Simulation summary

formula	space group	method	theoretical E_gap [eV]
orthorhombic V6Cr2Mo3In	Immm	DFT (r2SCAN)	0.00